Simulation summary

When the (010) surface of monoclinic Ta3MoAs3P (space group Cm) (8.4 Å film) is calculated with PET-MAD-S 1.6 (machine-learned potential), the surface energy is 2.45 J m⁻².

We ran r2SCAN on rhombohedral Sr3CaN2H2 (space group R-3m) and found that its bulk modulus K is 49 GPa.

We ran MACE-MPA-0 (machine-learned potential) on a bismuth-on-tin substitution (Bi_{Sn}) in tetragonal SnGeSi4 (space group I-4m2) (1 in 5) and found that its substitution energy E_sub is 0.75 eV.

When the (100) surface of orthorhombic BaRu2O6 (space group Pbam) (12.0 Å film) is calculated with PBEsol, the work function Φ is 4.63 eV.

When Ba3SrRh4Co4Sn8 (space group I4mm) is calculated with r2SCAN+rVV10, the electronic DOS in a window of about ±0.4 eV centered on the Fermi energy is 0.795 states/eV per atom and the enthalpy of mixing ΔH_mix from the P4/nmm end members BaRhCoSn2 and SrRhCoSn2 is 1.518 meV/atom.

When orthorhombic TaV2Si6 (space group C222) is calculated with PBEsol, the lowest optical-branch frequency at the BZ center (negative for an imaginary mode) is 134.9 cm-1.

When tetragonal La2CoNiN (space group P4/mmm) is calculated with HISS, the electronic DOS in a window of about ±0.4 eV centered on the Fermi energy is 0.404 states/eV per atom.

We ran PBEsol on the (110) surface of tetragonal Ti5Fe4Rh (space group P4/mmm) (4.2 Å film) and found that its work function Φ is 4.37 eV.

When the (010) surface of orthorhombic VWMo2Si8 (space group Cmm2) (11.7 Å film) is calculated with r2SCAN+rVV10+SOC, the work function Φ is 4.55 eV.

When the (10-10) surface of trigonal PdNiSn2 (space group P-3m1) (6.9 Å film) is calculated with AM05 (remark: doubtful), the electronic DOS in a window of about ±0.2 eV centered on the Fermi energy is 0.529 states/eV per atom.

When a (100) film of SnTe5 (about 11 Å thick, with Se for the outermost Te) is calculated with PBEsol, the nearest-neighbor distance averaged over all atoms is 2.793 Å, the vertical distance between the top and bottom atoms is 8.130 Å and the nearest-neighbour separation between a substitutional atom and the host film is 2.673 Å.

We ran r2SCAN+SOC on Ta substituting for Cu in L12 AuCu3 (space group Pm-3m) (1 in 24) and found that its substitution energy E_sub is 1.00 eV.